Calculated properties

Y₃Si₅ on top of silicon(110), with interfacial Ga by DFT (r2SCAN) → interface energy 0.85 J/m²
CaCd₂As₂(0001) covered by scandium monoselenide (100) by r²SCAN+rVV10 with HSE06 band edges (remark: this method failed a lab check: a barrier's change between two metals on one substrate) → electron barrier 0.14 eV, hole barrier 0.77 eV
strontium molybdate (001) covered by tantalum nitride (10-11) (P-62m) by r²SCAN+rVV10 → shortest distance across 1.98 Å, interface dipole 0.18 eV
Mo(Rh) alloy at 400 K by DFT (r2SCAN) → free energy of segregation to grain boundaries -1.289 eV, segregation energy at the deepest site -1.750 eV, volume added per dissolved atom -1.687 Å³
Sn₀.₀₆₂₅Si₀.₉₃₇₅/Ge₀.₂₁₈₇₅Si₀.₇₈₁₂₅ heterojunction grown on Si₀.₇₅Ge₀.₂₅(110) by HSE06 with spin–orbit coupling → electron barrier from the first layer into the second 0.100 eV, hole barrier from the first layer into the second 0.018 eV, calculated first layer's gap 0.932 eV, calculated second layer's gap 1.049 eV
indium bismuthide on top of c-BN(001) by r²SCAN with HSE06 band edges (remark: this method failed its lab check) → electron barrier 4.49 eV, hole barrier 1.29 eV
In0.625Al0.125Ga0.25As/In0.875Ga0.125P on InP(001) by HSE06 with spin–orbit coupling → electron barrier from the first layer into the second 0.253 eV, hole barrier from the first layer into the second 0.363 eV, calculated first layer's gap 0.730 eV, calculated second layer's gap 1.345 eV
BaTi0.5Sn0.5O3/Bi0.5Y0.5ScO3 heterojunction grown on Bi0.5Y0.5ScO3(001) by a dielectric-dependent hybrid with spin–orbit coupling → hole barrier from the first layer into the second -1.418 eV, calculated first layer's gap 5.033 eV, calculated second layer's gap 4.198 eV
silver gallium telluride (110) covered by cubic cadmium selenide (110) by r²SCAN+rVV10 → work of separation 0.82 J/m², shortest distance across 2.46 Å, interface dipole 0.06 eV
erbium oxyselenide (01-11)/lanthanum oxyorthosilicate (10-1) heterojunction by r²SCAN+rVV10 with HSE06 band edges (remark: 4f levels left out) → valence offset (film less substrate) 2.20 eV, conduction offset (film less substrate) -1.06 eV
lithium antimonide (110) covered by vanadium phosphide (10-10) by r²SCAN+rVV10 with HSE06 band edges (remark: this method failed a lab check: a barrier's change between two metals on one substrate) → electron barrier 0.19 eV, hole barrier 0.84 eV
indium antimonide (100)/InGaSb₂(001) [zincblende (100)] heterojunction, coincidence cell 4 by r²SCAN+rVV10 (remark: not checked against measurements) → valence offset (film less substrate) -0.11 eV, conduction offset (film less substrate) -0.08 eV
CoGa₃ on top of 6H-SiC(0001) by DFT (r2SCAN) → interface energy 1.76 J/m²
a-ZrO₂ with a crystalline Zr₃TiC₄ overlayer by DFT (r2SCAN) (remark: a learned potential made the glass; this method failed its lab check) → effective work function 4.325 eV
titanium dioxide (100) (P4₂/mnm) covered by Y₃Ge₅(010) by r²SCAN+rVV10 (remark: this method failed a lab check: work of separation) → work of separation 1.31 J/m²
crystalline Al3V on amorphous Al2O3 with 7 O/nm² between them by DFT (r2SCAN) (remark: a learned potential made the glass; this method failed its lab check) → effective work function 3.883 eV
niobium monoxide on top of c-BN(110) by r²SCAN with HSE06 band edges (remark: this method failed its lab check) → electron barrier 4.08 eV, hole barrier 1.70 eV
P4/nmm LaOBr(001) on Fm-3m Cu(100) by r²SCAN+rVV10 (remark: an idealized interface; this method failed its lab check) → inverse interface capacitance with frozen ions 0.0 m²/F, added equivalent oxide thickness with frozen ions 0.0 Å
LaGe on diamond(001) by DFT (r2SCAN) → interface energy 2.95 J/m²
Pm-3n Nb3Sn(111) on R-3m NaTmS2(0001) by r²SCAN+rVV10 (remark: this method failed a lab check: work of separation) → work of separation 1.08 J/m²
molybdenum diselenide (0001) covered by strontium titanate (100) by r²SCAN+rVV10 → work of separation 0.52 J/m², shortest distance across 2.92 Å, interface dipole 0.29 eV
GaP0.375Sb0.625/CdS0.75Se0.25 on InP(110) by HSE06 with spin–orbit coupling → hole barrier from the first layer into the second 1.589 eV, calculated first layer's gap 0.940 eV, calculated second layer's gap 1.855 eV
aluminum(110)–indium monoselenide monolayer interface by r²SCAN+rVV10 with HSE06 band edges (remark: this method failed a lab check: a barrier's change between two contacts, against spectra) → electron barrier 0.141 eV, hole barrier 2.271 eV
RhO2 on InP(001) by r²SCAN with HSE06 band edges (remark: this method failed its lab check) → electron barrier -0.03 eV, hole barrier 1.37 eV
Pnma GeSe(100) on P63mc BeO(10-10) by r²SCAN+rVV10 → work of separation 0.40 J/m², shortest distance across 2.88 Å, interface dipole -0.12 eV
tungsten on top of InGaP₂(110) by r²SCAN with HSE06 band edges (remark: this method failed a lab check: a barrier's change between two contacts on one III–V crystal; this method failed a lab check: a barrier's change between two nitrides or other such compounds on Si or Ge) → electron barrier 0.68 eV, hole barrier 1.05 eV
a-Ga₀.₆Ba₀.₄O₁.₃/gallium nitride insulator-semiconductor interface by r²SCAN with hybrid band edges (remark: a learned potential made the glass; this method failed a lab check: barrier for electrons) → electron barrier 1.448 eV
silver(111) bonded to boron oxide (01−11) by r²SCAN+rVV10 with HSE06 band edges → electron barrier 2.99 eV
P6/mmm LaCu2(0001) on P63/mmc Zr2N2S(0001) by r²SCAN+rVV10 → shortest distance across 2.40 Å, interface dipole -1.21 eV
a-Al₂O₃ with a Ga₃La overlayer by DFT (r2SCAN) (remark: a learned potential made the glass) → work function of the parted electrode 2.602 eV, unrelaxed work of separation 1.510 J/m²
rhombohedral gallium oxide (10-11) covered by zirconium monotelluride (10-11) by r²SCAN+rVV10 → shortest distance across 1.92 Å, interface dipole -1.58 eV
SrSn(010) covered by zirconium silicon selenide (001) by r²SCAN+rVV10 → work of separation 0.95 J/m², shortest distance across 3.00 Å, contact potential 2.83 eV